When Ta2Nb2VN5 (space group C2/m) is calculated with DFT-PBEsol, the DOS near EF (about ±0.2 eV) is 0.466 states/eV per atom.